With r2SCAN meta-GGA, we obtain for Mg6Rh5Au (Cmmm) a volume of 15 Å³/atom.

Calculations on strontium yttrium selenide (SrY₄Se₆) (No. 63) with r2SCAN+rVV10 yield a mean Bader charge (Sr) of 1.53 e, a mean Bader charge (Y) of 1.82 e and a mean Bader charge (Se) of -1.47 e.

Calculations on AgSr₂O₂Cl (No. 166) with r2SCAN meta-GGA yield a formation energy of -2.3 eV/atom.

Calculations on C₁₄H₂₄FeKN₈ (No. 87) with r2SCAN+rVV10 yield a computed least direct gap of 0.95 eV.

Calculations on Ta₇Ir₆ intermetallic (No. 166) with r2SCAN meta-GGA yield a mean interband ε2 from 800 to 2500 nm of 53.

Calculations on barium rhodium arsenide (BaRh₄As₂) (No. 136) with r2SCAN meta-GGA yield a mean Bader basin volume (Ba) of 21.8 Å³, a mean Bader basin volume (Rh) of 16.7 Å³ and a mean Bader basin volume (As) of 16.9 Å³.

With r2SCAN+U, we obtain for Fe₃O₂F₄ (No. 6) a nearest neighbours (Fe–O) of 1.84 Å and a nearest neighbours (Fe–F) of 1.96 Å.

With r2SCAN+U, we obtain for Ce4MoO10 (R-3m) an electrons per atom (filled shells, Ce 5d) of 1.3, a band centre from the valence band top (filled shells, Ce 5d) of -3.99 eV, an electrons per atom (filled shells, Ce 4f) of 0.8, a band centre from the valence band top (filled shells, Ce 4f) of -2.35 eV, an electrons per atom (filled shells, Mo 4d) of 3.7 and a band centre from the valence band top (filled shells, Mo 4d) of -3.21 eV.